hexagonal tin carbide (space group P63mc, #186), +3% strain applied along the [1-100] axis by WC -> electron effective mass 0.07 m_e
monoclinic silicon dioxide (space group C2, #5), -3% strain applied along the [010] axis by GLLB-SC -> electron effective mass 0.64 m_e [experiment: SiO2 (amorphous): electron mass = 0.5 m_e (film, tunnelling effective mass, thermally grown thin oxide, Fowler-Nordheim tunnelling)]
Ge2Si (space group Imma), +2.25% shear strain between [001] and [100] by rev-vdW-DF2 (remark: doubtful: the gap is so narrow that the bands may be inverted) -> electron effective mass 0.12 m_e
Pb6S5Se (space group P-3m1) by RPBE (remark: doubtful) -> electron effective mass 0.16 m_e
tetragonal PbCsBrCl2 (space group P4/mmm, #123), +0.75% strain applied along the [001] axis by DFT (PBEsol) -> electron effective mass 0.20 m_e
orthorhombic GeSiO4 (space group Pmn21, #31) by DFT (PBEsol) -> electron effective mass 0.37 m_e
orthorhombic lanthanum dititanate (space group Cmc21, #36), +2% (001) biaxial strain by DFT (PBEsol) -> electron effective mass 1.24 m_e
GaAl3AsSb3 (space group Cm), -2% biaxial strain in the (100) plane by GLLB-SC (remark: doubtful) -> electron effective mass 0.11 m_e
NaLaTi2O6 (space group P4/mmm) by DFT (PBE) -> electron effective mass 0.61 m_e
monoclinic Al2In4P5As (space group Pm, #6) by DFT (PBE) -> electron effective mass 0.08 m_e
BaSrSb4O12 (space group P2/m), -2.25% biaxial strain in the (001) plane, other dimensions held by DFT (PBE) -> electron effective mass 0.43 m_e
orthorhombic silicon diselenide (space group Ibam, #72), -1.2% strain applied along the [001] axis by r²SCAN+D3(BJ) -> electron effective mass 0.68 m_e